DFT results

| Crystal | Symmetry | Case | Theory | Lattice constant a [angstrom] | b-axis lattice constant [angstrom] | c lattice constant [angstrom] | Density [g/cm3] | Mean distance to the closest neighbouring atom [angstrom] | Shortest bond length from C to its first coordination sphere [angstrom] |
|---|---|---|---|---|---|---|---|---|---|
| C$_{8}$H$_{20}$AsLiO$_{4}$ | C2/c | at 3 gigapascals | r²SCAN+D3(BJ) | 12.01 | 7.471 | 11.33 | 1.716 | 1.199 | 1.085 |